trigonal Mg₂Hg₆S₅Se₃ in P3m1 / rMS-RPBEl (remark: doubtful: it includes the strain energy of another functional's geometry) / enthalpy of formation: -0.4 eV per atom
tetragonal Hf₄AuIn₃ intermetallic in I4/mmm / GGA-PBEsol / enthalpy of formation: -0.3 eV per atom